First-principles data

Cs<sub>3</sub>AsO<sub>3</sub>S (P2<sub>1</sub>/m) | HSE | calculated least direct gap 4.88 eV | calculated band gap with spin-orbit coupling 4.87 eV
Cs2Ag2GeS4 (Fddd) | r2SCAN+rVV10 | formation energy -0.82 eV per atom
Mg<sub>3</sub>Pd<sub>2</sub>In<sub>2</sub> (R-3m) | r²SCAN | absorption of a small sphere in water (400 to 700 nm) 17 μm²/μm³ | absorption of a small sphere in water (700 to 1350 nm) 3.8 μm²/μm³
CaZn<sub>2</sub>Si<sub>2</sub> (I4/mmm) | r²SCAN | states at the Fermi level 0.15 per eV per atom